DFT results

When hexagonal CdTe (+1.2% shear strain between [11-20] and [1-100]) is calculated with GGA-PBEsol, the conduction-band effective mass is 0.06 mₑ. Measurements on unstrained CdTe (zincblende, F-43m) find an electron mass of 0.11 m_e (300 K). We ran mTASK on tetragonal HfV₂WO₁₀ (hafnium vanadium tungsten oxide) [P4] (remark: doubtful) and found that its conduction-band effective mass is 1.06 mₑ. We ran WC on LaSH [P-6m2] (at 9 GPa) and found that its conduction-band effective mass is 0.35 mₑ. We ran r2SCAN+D3(BJ) on InGa5Te3Se3 [Cm] (-0.5% biaxial strain in the (001) plane) and found that its conduction-band effective mass is 0.26 mₑ. We ran GGA-PBEsol on orthorhombic CdNa₂GeS₄ [Pmn2₁] and found that its conduction-band effective mass is 0.26 mₑ. We ran MS1 on tetragonal Hg₂Pb₂SeTe₃ [P-4m2] (remark: doubtful) and found that its conduction-band effective mass is 0.96 mₑ. We ran rVV10 on C2H6Mg [P21/c] and found that its conduction-band effective mass is 0.47 mₑ. We ran HSE06 hybrid DFT on trigonal Ga₆NP₄As [P3m1] (remark: doubtful: the gap is so narrow that the bands may be inverted) and found that its conduction-band effective mass is 0.10 mₑ. When orthorhombic CsTlCu₂Cl₄ (cesium thallium copper chloride) [I222] is calculated with GGA-PBEsol (remark: doubtful), the conduction-band effective mass is 1.14 mₑ. When cubic Ne [Im-3m] (+3% biaxial strain in the (001) plane, other dimensions held) is calculated with HSE06+D3, the conduction-band effective mass is 0.78 mₑ. Experiment gives unstrained Ne (solid, Fm-3m) an electron mass of 0.5 m_e (from Wannier series of CH3I impurity, impurity exciton spectra). We ran HSE06+D3 on tetragonal CO₂ [P4₂/mnm] and found that its conduction-band effective mass is 0.71 mₑ. When rhombohedral SnPd₂Lu₂Li₂Si [R3m] (on the lattice of Li2Lu2Pd2SiGe) is calculated with mTASK, the conduction-band effective mass is 0.41 mₑ. When orthorhombic C₁₃H₁₆Ru [P2₁2₁2₁] is calculated with HLE17, the conduction-band effective mass is 5.58 mₑ. When cubic Pb₂HfTiO₆ (lead hafnium titanium oxide) [Fm-3m] is calculated with MS1, the conduction-band effective mass is 0.27 mₑ. When tetragonal BaLa₂MgS₅ (barium lanthanum magnesium sulfide) [I4/mcm] (-1% uniaxial strain along [110]) is calculated with GGA-PBEsol, the conduction-band effective mass is 0.46 mₑ. We ran r2SCAN meta-GGA on B8 MgTe (-1% uniaxial strain along [1-100]) and found that its conduction-band effective mass is 0.29 mₑ. We ran r2SCAN meta-GGA on trigonal ordered Mg₀.₅Cd₀.₅S [P3m1] (+2% biaxial strain in the (10-10) plane) and found that its conduction-band effective mass is 0.22 mₑ. When HfSnPtS6 [P3m1] (on the lattice of HfSnPtSe6) is calculated with rev-vdW-DF2, the conduction-band effective mass is 0.61 mₑ. We ran r2SCAN meta-GGA on orthorhombic CsKS (cesium potassium sulfide) [Pnma] and found that its conduction-band effective mass is 0.31 mₑ. When tetragonal SnSc₂Te₄ (tin scandium telluride) [I-4m2] is calculated with vdW-DF-cx (remark: doubtful: the gap is so narrow that the bands may be inverted), the conduction-band effective mass is 0.43 mₑ. We ran HSE12s on a freestanding sheet of Mo₂S₂SeTe (+2.4% biaxial strain in its plane) and found that its conduction-band effective mass is 0.39 mₑ. We ran SCAN on rhombohedral Au₃La₃AsP₂H₃ [R3] and found that its conduction-band effective mass is 0.49 mₑ. When triclinic Zn₂Ge₂AsP₂Sb [P1] is calculated with GGA-PBEsol, the conduction-band effective mass is 0.05 mₑ. When Si2C3 [C2/m] (+2% uniaxial strain along [100]) is calculated with r2SCAN meta-GGA, the conduction-band effective mass is 0.57 mₑ. We ran rVV10 on C4H6N4O3Se2 [P-1] and found that its conduction-band effective mass is 2.52 mₑ. When orthorhombic PbZn₂O₃ (lead zinc oxide) [Immm] (at 2.5 GPa) is calculated with HSE06 hybrid DFT, the conduction-band effective mass is 0.81 mₑ. We ran MS1 on monoclinic CsAgAu₂Se₂ (cesium silver gold selenide) [C2/m] (remark: doubtful) and found that its conduction-band effective mass is 0.40 mₑ. We ran HSE06 hybrid DFT on trigonal H₂Ca₂O₃ [P-3m1] (-1.6% uniaxial strain along [11-20]) and found that its conduction-band effective mass is 0.50 mₑ. When monoclinic In₃GaAl₂Sb₆ (indium gallium aluminum antimonide) [Cm] (Cm order with 67% unlike pairs) is calculated with r2SCAN meta-GGA, the conduction-band effective mass is 0.04 mₑ. We ran GGA-PBEsol on trigonal NaLiZnS₂ (sodium lithium zinc sulfide) [P3m1] and found that its conduction-band effective mass is 0.20 mₑ. When orthorhombic Cs₂Te₃ (cesium telluride) [Cmc2₁] (+2% uniaxial strain along [100], other dimensions held) is calculated with GGA-PBEsol, the conduction-band effective mass is 0.50 mₑ. We ran rev-vdW-DF2 on rhombohedral ZnAs₂Te [R3m] (+1% biaxial strain in the (0001) plane) (remark: doubtful) and found that its conduction-band effective mass is 0.21 mₑ.